Formula; Symmetry; System; Method; Remark; Result
a-InGaZnO (In:Ga:Zn = 5:1:6); -; O atom (bonded to 2 In, 1 Ga and 1 Zn at 1.93 to 2.35 Å), no defects, quench #1; LAK on r2SCAN geometries; "such values missed their lab check; a learned potential made the glass"; NQCC C_Q for ¹⁷O 3.28 MHz
bare Ru(0001); -; "reaction [C2H5O]* + MoO2Cl2 → Cl* + [C2H5O]MoO2Cl* at a full inhibitor layer of ethanol (bound by EtOH → C2H5O* + ½ H2; 5.7 per nm²), less one molecule per cell,, 1.57 nm² cell, gas at 10 Pa"; transition-state theory on optB88-vdW//r2SCAN+rVV10; "not checked against measurements; the adsorbed precursor is ionized, so this holds only at about one per cell; with estimated vibrations"; lg(rf / s⁻¹) per site, reverse reaction excluded, T = 400 °C 4.2
gas-phase ion-pair formation e⁻ + MoO2Cl(NMe2) → MoOCl(NMe2)⁺ + O⁻ + e⁻; -; -; r2SCAN-D4//ωB97X-D3(BJ); not checked against measurements; thermodynamic threshold energy at 0 K 12.53 eV
the gas-phase dissociation Zn(EtCp) → Zn + EtCp; -; -; PBE0-D3(BJ)//ωB97X-D3(BJ); not checked against measurements; bond dissociation energy (BDE) at 0 K 0.60 eV
a-Al₂O₃ (7.2 OH/nm²); -; "reaction O-H* + MoO2Cl2 → O-MoO2Cl* + HCl at a full inhibitor layer of ethanethiol (bound by EtSH + OH* → C2H5S* + H2O; 4.5 per nm²), supercell area of 1.11 nm²"; optB88-vdW//r2SCAN+rVV10; "not checked against measurements; one patch of a glass that a learned potential made; the separated products may be too high; the slab has a lower form"; reaction energy from the separated reactants to the separated products 0.10 eV
CNH(a) → CN(a) + H(a) on the Al-terminated (100) face of RuAl; -; -; RPBE//rev-vdW-DF2; a much lower path may exist; forward activation barrier from the adsorbed reactant 1.36 eV
Cu₄MgY; #216; after r2SCAN structural relaxation; HSE06 + Boltzmann transport with a constant mean free path; the same calculation in r2SCAN missed its lab check; "nH(295 K) from the magnitude of the mean Hall coefficient 5.03 ×10²² cm⁻³; Hall mobility at 295 K normalized to a 1 nm mean free path 0.955 cm² V⁻¹ s⁻¹"
amorphous In₃GaZn₂O₈ capped with amorphous Al₂O₃; -; "Al atom (bonded to 4 O at 1.77 to 2.04 Å and 1 N at 2.00 Å; bonded to the added N; 0.3 Å into the amorphous In3GaZn2O8 from the interface) at an O vacancy with added NH (charge 0; 1.1 Å into the amorphous In3GaZn2O8 from the interface) in a stack"; HSE06 ΔSCF; "atoms' shifts narrowly missed their lab check; one small model of the interface; the frozen core made Al's shifts 12% off in test molecules; includes this model's interface dipole"; ΔBE(Al 2p) vs. the interior mean of defect-free amorphous Al₂O₃ -0.57 eV
one W atom on free-standing monolayer 1H-WSe2 with a vacancy of one W and all its six Se neighbours; -; -; RPBE on r2SCAN+rVV10 geometries; "not checked against measurements; the empty opening is metastable; leaving the opening costs more"; activation energy for penetration of the sheet from the site where it lands 0.95 eV
wurtzite AlN with Ca on 16.7% of the cation sites and Hf on 16.7% of the cation sites; -; (0001) film at +2% biaxial strain, one quasi-random Al32Ca8Hf8N48 cell, single domain; r2SCAN+rVV10; not checked against measurements; "elastic stiffness C11 256 GPa; elastic stiffness C12 119 GPa; elastic stiffness C13 110 GPa; elastic stiffness C33 189 GPa; elastic stiffness C44 94 GPa"
Ti(CH₂)Cl₃* → TiCl₃* + CH₂* on Al-terminated Al₃Ti(110); -; -; rev-vdW-DF2; -; "length of the breaking Ti-C bond in the transition state 4.30 angstrom; ν‡ (magnitude of the imaginary frequency, fixed slab) 27 cm^-1; zero-point energy contribution to the forward activation barrier -0.04 eV"
anatase TiO2 with 1 Sn for Ti in 8 formula units; -; (101) film at 0% biaxial strain, space group P-42m, the ideal anatase cell's axes; PBEsol on r2SCAN+rVV10 geometries; this method missed its lab check; "electronic dielectric constant along a 6.40; high-frequency relative permittivity ε∞ in the b direction 6.40; optical permittivity ε∞ along c 5.95"
NbAs; #109; freestanding 1.77 nm thick membrane with (001) surface orientation, made, 12 atomic layers thick, inequivalent surfaces, Nb-terminated top covered by an ordered fluorine overlayer at 8.3 atoms nm⁻²; r²SCAN; "not checked against measurements; for the clean film: magnetic here, unlike the bulk, perhaps spuriously"; E_ads per F atom (vs. ½ F₂, negative = exothermic, ZPE excluded) -4.64 eV
gas-phase ion-pair formation e⁻ + Ir(allyl)2 → Ir(allyl)⁺ + allyl⁻ + e⁻; -; -; PBE0-D3(BJ)//ωB97X-D3(BJ); not checked against measurements; thermodynamic threshold energy at 0 K 10.17 eV
2H-WSe2; P63/mmc; Ni on W's site; r2SCAN+rVV10 with HSE06 band edges; "a further charge may be stable; this method missed its lab check"; upper limit of the stable charge-state range 1 e
[Ta(C₂H₃O₂)(OH)₄(H₂O)](aq) + C₂H₄O₂ ⇌ [Ta(C₂H₃O₂)₂(OH)₃](aq) + 2 H₂O; -; ligand, in any protonation state: acetate; DLPNO-CCSD(T)/CBS//B3LYP-D4 plus ωB97M-V/SMD solvation with no outer waters; not checked against measurements, and ωB97M-V/SMD's mean absolute error on binding constants is 8.1 log units; log K at 25 °C 2.1